{"formula": "Zr6GeBi2", "sg": "P-62m, hexagonal", "xc": "DFT (LDA)", "DOS within ~0.2 eV of EF [states/eV per atom]": 0.529}
{"formula": "ordered Ba0.5Ca0.5Ni2Ge", "sg": "P-6m2, hexagonal", "case": "(11-20) facet, film 6.1 angstroms in thickness", "xc": "r2SCAN+rVV10", "remark": "doubtful", "DOS within ~0.2 eV of EF [states/eV per atom]": 0.639}